First-principles data

Calculations on Ag1 O5 Ti1 V1 (space group No. 15) with r2SCAN shifted to the HSE06 gap yield an index of refraction at 589 nm approximately perpendicular to the bc-plane of 2.37, an index of refraction along b at a wavelength of 589 nm of 2.40 and a refractive index at 589 nm at 4° to the c axis of 2.58.

Calculations on Cs1 O3 Rb1 Se1 (space group No. 164) with r2SCAN shifted to the HSE06 gap yield a n_⊥c (λ = 589 nm) of 1.72 and a refractive index at 589 nm for light polarized along c of 1.63.

With r2SCAN shifted to the HSE06 gap, we obtain for Pu1 S6 Sc3 (space group No. 11) an index of refraction along b at a wavelength of 589 nm of 2.78, a principal refractive index at 589 nm (40° from a) of 2.95 and a refractive index at 589 nm at 21° to the c axis of 2.97.

With r2SCAN shifted to the HSE06 gap, we obtain for Na2B2S5 (space group Pnma) a refractive index n along [100] at λ = 589 nm of 2.15, an index of refraction along b at a wavelength of 589 nm of 1.78 and a refractive index at 589 nm for light polarized along c of 2.26.